{"compound": "IrRuNi2Cu4Al8", "space_group": "Immm", "method": "PBE", "D(E) averaged from about 0.4 eV below to about 0.4 eV above EF [states/eV per atom]": 0.367, "enthalpy of mixing ΔH_mix from the Cmmm end members RuNiCu₂Al₄ and IrNiCu₂Al₄ [meV per atom]": 0.182}
{"compound": "Co₃Ag", "space_group": "Pmmn", "method": "LDA (VWN)", "total magnetic moment per atom [μ_B/atom]": 1.24}
{"compound": "AgO", "system": "(101) film, about 8 Å thick", "method": "PBE+D3(BJ)", "D(E) averaged from about 0.2 eV below to about 0.2 eV above EF [states/eV per atom]": 0.567}
{"compound": "Au5Sb", "space_group": "R32", "system": "As substituting for Sb, 1 in 4", "method": "PBEsol", "lattice constant a [Å]": 5.139, "c [Å]": 14.07, "mean distance between the dopant and its 12 nearest neighbours [Å]": 2.908, "change in cell volume per atom [%]": -1.354}
{"compound": "Pt₂Al₃", "space_group": "P-3m1", "system": "(10-10) surface, t_film = 10.9 Å", "method": "PBE", "work function Φ [eV]": 4.72}
{"compound": "rutile VO₂", "space_group": "P4₂/mnm", "system": "(100) surface, t_film = 6.8 Å", "method": "revPBE", "computed bandgap energy [eV]": 0.00, "observed": "bulk VO2 (P21/c): band gap = 0.6 eV"}
{"compound": "FeRh", "system": "film with its surfaces parallel to the (110) planes, slab thickness of about 8 Å", "method": "PBEsol", "total magnetic moment per atom [μ_B/atom]": 2.09}
{"compound": "NbWMoC3", "space_group": "Amm2", "system": "(010) surface, 8.9 Å film", "method": "PBE", "work function Φ [eV]": 4.20}
{"compound": "NiAs-type CrTe", "space_group": "P63/mmc", "method": "PBE", "D(E) averaged from about 0.4 eV below to about 0.4 eV above EF [states/eV per atom]": 0.566, "spin polarisation of the electronic states near the Fermi level [%]": 44.36, "max. atomic spin moment ms [μB]": 4.082, "observed": "ordered moment = 2.45 μB (NiAs type, for Cr)"}
{"compound": "wurtzite ZnO", "space_group": "P6₃mc", "system": "(10-10) surface, t_film = 5.7 Å", "method": "r²SCAN", "conduction band minimum below the vacuum level [eV]": 4.23, "observed": "electron affinity = 4.6 eV (single crystal, (10-10) face, sputtered and annealed, extrapolated to time zero after annealing, ARUPS)"}
{"compound": "HfTiN", "space_group": "Cmmm", "system": "(100) surface, 6.9 Å film", "method": "PBEsol", "work function Φ [eV]": 3.65}
{"compound": "YSc2In2N5", "space_group": "C2/m", "method": "MACE-MPA-0 (machine-learned potential)", "B0 [GPa]": 161}
{"compound": "WSiC2", "space_group": "P63mc", "system": "neutral Si interstitial, 32-atom cell", "method": "r²SCAN", "D(E) averaged from about 0.4 eV below to about 0.4 eV above EF [states/eV per atom]": 0.349}
{"compound": "ordered Hf₀.₅Ti₀.₅Si", "space_group": "P2₁/m", "method": "r²SCAN", "average volume per atom [Å³/atom]": 15.9}
{"compound": "ordered Cd₀.₅Hg₀.₅S", "space_group": "P3m1", "method": "HSE06@PBE", "computed Eg^dir [eV]": 1.050}
{"compound": "Al3FeCo2Ni2", "space_group": "I4mm", "method": "EAM (force field)", "average volume per atom [Å³/atom]": 12.7}
{"compound": "Fe₃Ni₅B₄", "space_group": "Pm", "method": "LDA", "computed bandgap energy [eV]": 0.00}
{"compound": "YMnAs₂", "space_group": "P4/nmm", "system": "(100) surface, t_film = 5.8 Å", "method": "PBE", "work function Φ [eV]": 3.96}
{"compound": "NaSbSeTe", "space_group": "Pmn2₁", "system": "freestanding sheet, thickness of 2 layers", "method": "PBE+D3(BJ)", "⟨dNN⟩ [Å]": 2.763, "z_max − z_min of the atomic positions [Å]": 21.97, "mean spacing of neighbouring layers [Å]": 12.46}
{"compound": "YAl₂N₃", "space_group": "Cmc2₁", "system": "(110) surface, t_film = 15.0 Å", "method": "PBEsol", "surface energy per unit area [J/m^2]": 1.73}
{"compound": "AlB2-type YSi₂", "system": "neutral Cᵢ, 24-site supercell, μ_Y at the Y-rich limit", "method": "PW91", "remark": "doubtful: it includes the strain energy of another functional's geometry", "defect formation energy [eV]": 1.70}
{"compound": "Sn₂ZnO₃", "space_group": "P2₁/m", "method": "PBE+D3(BJ)", "mean spacing of neighbouring layers [Å]": 4.661}
{"compound": "Fe4Co", "space_group": "C2/c", "system": "(001) surface, 8.8 Å film", "method": "revPBE", "remark": "doubtful", "D(E) averaged from about 0.2 eV below to about 0.2 eV above EF [states/eV per atom]": 1.809}
{"compound": "CuAgIn₂S₄", "space_group": "Ama2", "method": "LAK", "remark": "doubtful: it includes the strain energy of another functional's geometry", "enthalpy of mixing ΔH_mix from the Ama2 end members AgInS₂ and CuInS₂ [meV per atom]": 15.12}